DFT results

| Compound | Symmetry | Case | Functional | Result |
|---|---|---|---|---|
| Pt7Al | P4/mbm | (102) surface | r2SCAN | ΔE_ads of undissociated H2O at the r²SCAN level -0.80 eV |
| α-LiAlO2 | R-3m | - | a fit to the RPA's screening (on r²SCAN's bands) | inverse screening length 1.48 Å⁻¹ |
| hexagonal TiB3O6 | P6_3/m, No. 176 | - | HSE06 | computed smallest direct gap 2.98 eV |
| Na3TlLa3YSe8 | R-3m | - | r2SCAN | volume 28.9 Å³/atom |